Calculated properties

RPBE gives O at the fcc Cu Σ9 (114)[1-10] symmetric tilt GB (one solute atom per 1.08 nm²) (remark: only its sign in r2SCAN was checked against measurements) a free-surface minus interface segregation energy per solute atom (Rice-Wang, negative = embrittling), with the solute at its as-cleaved surface site of -1.35 eV.